Calculated properties

| Crystal | Space group | Case | Theory | Surface energy [J/m²] |
|---|---|---|---|---|
| BeCd4Mg11Te16 | No. 121 | (0 0 1) slab | DFT-r2SCAN | 0.65 |
| ReHf2B2 | No. 127 | (2 1 1) slab | DFT-r2SCAN | 3.22 |
| Hf2Sb3Te | Pnnm | (011) surface | r²SCAN+rVV10 | 0.82 |
| In2AgAsS2 | No. 9 | (3 3 -1) slab | r²SCAN+rVV10 | 0.61 |
| TlZrTe2 | P-3m1 | (10-12) surface | DFT-r2SCAN | 0.29 |
| RuNiLaSrO6 | No. 8 | (3 1 -1) slab | DFT-r2SCAN | 1.35 |
| rock-salt PbPo | - | (3 1 1) slab | r²SCAN+rVV10 | 0.44 |
| AlFeV6 | No. 200 | (2 0 1) slab | DFT-r2SCAN | 2.77 |
| hexagonal TaSi2 | - | (11-21) slab | DFT-r2SCAN | 2.10 |
| Sn5Co3Ge | No. 12 | (0 1 0) slab | DFT-r2SCAN | 0.93 |
| β-ZnP2 | - | (2 1 0) slab | DFT-r2SCAN | 0.70 |
| PdCdAs4O12 | No. 162 | (0001) slab | DFT-r2SCAN | 0.93 |
| SnGa4C4 | No. 186 | (10-10) slab | DFT-r2SCAN | 1.32 |
| Zr2Ta3Ge4 | Pnma | (120) surface | DFT-r2SCAN | 1.98 |
| SnFeMn6N2 | No. 225 | (1 0 0) slab | DFT-r2SCAN | 1.30 |
| AlSc4N3 | No. 194 | (10-10) slab | DFT-r2SCAN | 1.44 |
| NbTaSe | No. 129 | (0 0 1) slab | vdW-DF-cx | 0.29 |
| Sc3Se | Pnma | (201) surface | DFT-r2SCAN | 1.17 |
| Al3Fe4Si | No. 139 | (1 1 0) slab | DFT-r2SCAN | 1.71 |
| Na2TaNiSe4 | C2/c | (10-1) surface | r²SCAN+rVV10 | 0.23 |
| Ba4SbCl5 | Pmn21 | (001) surface | DFT-r2SCAN | 0.34 |
| MgNiO2 | R-3m | (10-14) surface | r²SCAN+U | 1.11 |
| Ni3Ta4 | No. 191 | (10-13) slab, spin-unpolarized | DFT-r2SCAN | 2.64 |
| Ca3Ag2Ga9 | Pmmn | (021) surface | DFT-r2SCAN | 0.85 |